Computed values

Cu3Sn [P6_3/mmc] | r2SCAN+D3(BJ)-ATM (remark: doubtful) | DOS near EF (about ±0.2 eV) 0.280 states/eV per atom
V2SnPbH2 [Pmm2] | r²SCAN | DOS near EF (about ±0.2 eV) 0.525 states/eV per atom | spin polarisation in the vicinity of the Fermi level 50.05 % | maximum local spin moment 1.798 μB
TaWMo2P4 [Cm], biaxially strained by +1% in the (100) plane | GGA-PBE | DOS near EF (about ±0.2 eV) 0.526 states/eV per atom | E_strain 4.086 meV atom⁻¹ | mean in-plane normal stress in the tension-positive convention 4.415 GPa
TaWMoS6, nanosheet, +2.4% in-plane biaxial strain | rev-vdW-DF2 | DOS near EF (about ±0.2 eV) 0.254 states/eV per atom